Calculated properties

With r2SCAN+rVV10, we obtain for a freestanding ZrO2 membrane with (011) faces and 6 cation layers, derived from the polar oIII polymorph (Pca2_1) (3 adsorbed H2O per face in a 38 Å² cell, negative face given 1 H⁺ taken from the positive face, polar direction c) (remark: not checked against measurements) an average bond length of 2-fold coordinated O at the positive polar surface of 2.01 angstrom and an average Bader charge on O atoms bonded to 2 cations at the positively polarized surface of -1.28 e.
With r2SCAN, we obtain for substitutionally Mo-doped MgZnO2 (Pmc21), Mo_Mg on 3.12% of the Mg sites, 6.6×10²⁰ cm⁻³ (ordered alloy, periodic array of neutral dopants, at the undoped r2SCAN lattice, site symmetry 1, no spin-orbit coupling) (remark: the same calculation in HSE06 missed its lab check; another form is close in energy, and other methods may prefer it) a Drude optical mass parallel to a for the undoped host bands rigidly filled with the same number of conduction electrons of 0.429 m0, a Drude optical mass parallel to b for the undoped host bands rigidly filled with the same number of conduction electrons of 0.448 m0 and a cc component of the optical mass tensor for undoped host bands rigidly filled to the same electron density of 0.439 m0.
Calculations on a freestanding HfO2 membrane with (100) faces and 6 cation layers, derived from the polar oIII polymorph (Pca2_1) (bulk P along [001], HF surface density of 1 per 25 Å² on each of the two faces) with PBEsol on r2SCAN+rVV10 geometries (remark: not checked against measurements; the bare film is only metastable) yield an E_ads per HF on the clean slab (negative if exothermic) of -2.386 eV.
With ωB97X-D3(BJ), we obtain for gaseous Sc(vinyl)3⁺ (doublet, rearranged, cation of: trivinylscandium) a zero-point energy of 3.486 eV.
With r2SCAN, we obtain for an O atom (bonded to 3 In and 1 Zn; 3.85 Å from the defect) at interstitial H (charge -1; as a hydroxyl; nearest metals In at 2.6 Å, In at 2.7 Å, In at 2.7 Å, In at 3.0 Å and In at 3.1 Å) in amorphous In-Zn oxide (In:Zn = 5:1) (remark: such values missed their lab check; a learned potential made the glass; it may ionize in a larger cell; metals trap two of the electrons, and in HSE06 such forms are almost never as stable as charge +1; includes a lasting rearrangement of the glass) a ¹⁷O quadrupole coupling C_Q (eQV_zz/h) of -3.12 MHz and a ηQ of 0.74.
Calculations on the aqueous cleavage of the In-O bond of In(OH)2(H2O)-OGa(OH)2(H2O) (a cluster model of an oxide of In, Ga, Zn or Sn, such as IGZO or ITO) by oxalic acid (3 additional explicit H₂O, etchant at 1 mol L⁻¹, path starting with binding of the new group at the metal center) with ωB97M-V/C-PCM//B3LYP-D4 (remark: this method missed its lab check; the change with temperature is unreliable; the metal has fewer neighbors than in many solids, so may react far more easily than its film; the metal may hold too few waters; ωB97M-V's barriers on metals are below measured ones; forms with a further bridge, which can be much lower, were left out) yield a decadic logarithm of the Eyring–Polanyi rate per bond in s⁻¹ at 80 °C with etchant at 1 mol dm⁻³ of 0.3.
Calculations on the breaking of the Si-N bond by HF2⁻(aq) in SiN_x modeled as the cluster Si(NH2)3-NH2 (4 additional explicit water molecules, 1 M etchant, associative mechanism) with ωB97M-V/C-PCM//B3LYP-D4 (remark: this method missed its lab check) yield a G(reactant complex) − G(separated reactants) at 25 °C of 28.4 kJ/mol, a free energy of the Si–F bond-forming transition state TS1 relative to the isolated reactants at 25 °C of 51.3 kJ/mol, a ΔG of the adduct intermediate with respect to the separate reactants at 25 °C of -12.3 kJ/mol, a Gibbs free energy of TS2 (Si–N bond cleavage) relative to the separated reactants at 25 °C of 9.0 kJ/mol and a Gibbs free energy change from the separated reactants to the product complex at 25 °C of -64.6 kJ/mol.
Calculations on an O atom (bonded to 4 In; 3.45 Å from the defect) at interstitial H (charge +1; as a hydroxyl; nearest metals In at 2.6 Å, In at 2.6 Å, In at 2.6 Å, In at 2.7 Å and In at 2.8 Å) in amorphous In2O3 with HSE06 on r2SCAN geometries (remark: such values missed their lab check; a learned potential made the glass) yield a ¹⁷O quadrupole coupling C_Q (eQV_zz/h) of -2.87 MHz.
Calculations on an O atom (bonded to 2 In and 2 Zn; 3.09 Å from the defect) at an O vacancy holding one H (charge -1; as H on metal; the missing O was bonded to 1 In and 2 Zn; nearest metals Zn at 1.7 Å, Zn at 1.9 Å, In at 2.1 Å, Zn at 3.3 Å and Zn at 3.5 Å) in amorphous In-Zn oxide (In:Zn = 1:1) with HSE06 on r2SCAN geometries (remark: such values missed their lab check; a learned potential made the glass; it may ionize in a larger cell; metals trap two of the electrons, and in HSE06 such forms are almost never as stable as charge +1) yield a ¹⁷O quadrupole coupling C_Q (eQV_zz/h) of -0.88 MHz.
With rev-vdW-DF2 with HSE06 band edges, we obtain for a substitutional Sn impurity at the Mg site in MgZn3Se4 in P-43m (ordered alloy, elemental reference states for all atomic chemical potentials) (remark: not checked against measurements) a formation energy for EF in the middle of the band gap of 2.74 eV and a most stable charge state with the Fermi level at midgap of 1 e.
With r2SCAN, we obtain for a substitutional Cu impurity at the Al site in YAG (Y3Al5O12) in Ia-3d (Wyckoff 16a site, 6-fold coordinated by O, mean neighbour distance 1.92 Å) (remark: the spin is unsure) an on-site magnetic moment of Cu in the 0 charge state, integrated over the PAW sphere of 1.01 μ_B and an on-site magnetic moment of Cu in the -1 charge state, integrated over the PAW sphere of 0.71 μ_B.
Calculations on thermal ALD of ZrSi2 on Si-terminated ZrSi2(021) (axes c < a < b) from ZrCpCl3, then Si3H8 (doses: 10 Pa for 2 s then 100 Pa for 10 s, with 5 s purges) with a mean-field microkinetic model on RPBE//rev-vdW-DF2 (worse than guessing on published processes) (remark: this model missed its lab check; the model has no sink for the precursor's carbon, so any that stays limits growth; no growth of ZrSi2; that may be false, as this functional puts deposition too far uphill) yield a net number of Si atoms deposited per unit area per cycle at 100 °C of 0.00 atoms/nm², a net number of Zr atoms deposited per unit area per cycle at 100 °C of 0.00 atoms/nm², a net number of Si atoms deposited per unit area per cycle at 200 °C of 0.00 atoms/nm², a net number of Zr atoms deposited per unit area per cycle at 200 °C of 0.00 atoms/nm², a net number of Si atoms deposited per unit area per cycle at 300 °C of 0.00 atoms/nm² and a net number of Zr atoms deposited per unit area per cycle at 300 °C of 0.00 atoms/nm².